Calculated properties

HfLa₂O₅ (Cmcm, No. 63) was studied in DFT-r2SCAN, where its E(VB) − E(VB−1) equals 0.00 eV.
Within r2SCAN+rVV10, cesium strontium bromide (CsSrBr₃) (Pnma, No. 62) is found to have an E(VB) − E(VB−1) of 0.00 eV.